According to r2SCAN, CsH₄F₅ [Fdd2] has a net magnetization of 0.00 μ_B/atom.
At the r²SCAN+rVV10 level, CsTh₂Te₆ [Amm2] shows a net magnetization of 0.00 μ_B/atom.
At the PBE level, Y₂Co₃ [Immm] shows a net magnetization of 0.00 μ_B/atom.
According to PBE, BaLa₂MnS₅ [I4/mcm] has a net magnetization of 0.00 μ_B/atom.
At the PBE level, RbNbF₆ [R-3m] shows a net magnetization of 0.00 μ_B/atom.
According to HSE06+D3, Cu₇Al₇Cr₆Se₂₀ [C2] has a net magnetization of 0.60 μ_B/atom.
According to r²SCAN+U, cryolite-type Na₃FeF₆ (remark: the magnetic order is undecided) has a net magnetization of 0.00 μ_B/atom.
According to r2SCAN, LaSbOSe₂ [P2₁/c] has a net magnetization of 0.00 μ_B/atom.
At the r2SCAN level, K₂LiTlBi₂ [Ibam] shows a net magnetization of 0.00 μ_B/atom.
According to PBE, Ce3Si [Pm-3m] has a net magnetization of 0.54 μ_B/atom.
According to r²SCAN+rVV10, Li7N2Br [R-3m] has a net magnetization of 0.00 μ_B/atom.
According to r2SCAN, ordered Hf₀.₄Zr₀.₆Si [Cmcm] has a net magnetization of 0.00 μ_B/atom.
According to r²SCAN+rVV10, NaNiAsO4 [R-3] has a net magnetization of 0.00 μ_B/atom.
According to r²SCAN+rVV10, CaNi₂P₂ [I4/mmm] has a net magnetization of 0.00 μ_B/atom.
According to r2SCAN, LiFeO(SO₄) [P-1] has a net magnetization of 0.00 μ_B/atom.
According to r2SCAN, corderoite (Hg₃S₂Cl₂) has a net magnetization of 0.00 μ_B/atom.
According to r2SCAN, AuCd [P31m] has a net magnetization of 0.00 μ_B/atom.
According to r²SCAN+U+rVV10, NbNCl₂ [Cmcm] has a net magnetization of 0.00 μ_B/atom.
At the r²SCAN+rVV10 level, Cs₂NaYBi₂ [Ibam] shows a net magnetization of 0.00 μ_B/atom.
According to r2SCAN, PbCu5O6 [Imma] has a net magnetization of 0.00 μ_B/atom.
According to PBE, La3Mn2I [P-62m] has a net magnetization of 0.86 μ_B/atom.
According to PBE, ZrH₃ [Pm-3n] has a net magnetization of 0.00 μ_B/atom.
According to r²SCAN+rVV10, NiSBr [Pmmn] has a net magnetization of 0.00 μ_B/atom.
According to r²SCAN+rVV10, Mg₃Mn₂Cr₂Se₇ [C2/m] has a net magnetization of 0.00 μ_B/atom.
At the r2SCAN level, Pa₂CuGa₆ [Fm-3m] shows a net magnetization of 0.21 μ_B/atom.
According to r2SCAN, SmZn₂Al₂ [I4/mmm] (remark: 4f moments left out) has a net magnetization of 0.00 μ_B/atom.
At the r²SCAN+U+rVV10 level, Mn₂Pt₅O₁₂ [P-1] shows a net magnetization of 0.00 μ_B/atom.
Experiment gives Co2NbSn (Fm-3m) a saturation moment per atom of 0.13 μB (L2_1). At the r²SCAN+rVV10 level, cubic Co₂NbSn shows a net magnetization of 0.75 μ_B/atom.
According to PBE, MnCu3Ge [P4/nmm] has a net magnetization of 0.00 μ_B/atom.
At the r2SCAN level, BrF₃ [Cmc2₁] shows a net magnetization of 0.00 μ_B/atom.
According to r²SCAN+U+rVV10, VBr₂ [Fd-3m] has a net magnetization of 0.00 μ_B/atom.
According to r²SCAN+D4, (PBr₃)(POCl₃) [P-1] has a net magnetization of 0.00 μ_B/atom.